Computed values

When Mg₂CdZnS₄ in No. 115 is calculated with DFT-LDA, the atomic volume is 21.9 Å^3/atom.

When Ti₃Ir₂Pt in No. 123 is calculated with DFT-LDA, the calculated VBM–CBM gap is 0.00 eV.